Calculated properties

RhTaO4 [I41md]
functional: r2SCAN
modulus of elasticity in shear: 94 GPa
Young's modulus E: 250 GPa